First-principles data

According to LDA, InGa2AlAs4 (C2) (remark: doubtful: it includes the strain energy of another functional's geometry) has an energy of mixing ΔE_mix (reference states: In3AlAs4 and Ga3AlAs4, both in space group I-42m) of 5.794 meV/atom.